* MoSi$_2$ (P6$_2$22), C40 crystal, shear plane (0001), shear direction [-12-10], cell otherwise free to relax: r²SCAN (remark: treated as a metal, though r2SCAN gives it a small gap) distance between the Mo-Si neighbours that the load stretches most (at 17.5% shear strain) 2.758 Å, distance between the Mo-Si neighbours that the load stretches most (at 19.8% shear strain) 2.796 Å, distance between the Mo-Si neighbours that the load stretches most (at 20.6% shear strain) 2.804 Å, distance between the Mo-Si neighbours that the load stretches most (at 21% shear strain) 2.809 Å, distance between the Mo-Si neighbours that the load stretches most (at 21.4% shear strain) 2.811 Å, distance between the Mo-Si neighbours that the load stretches most (at 21.9% shear strain) 2.762 Å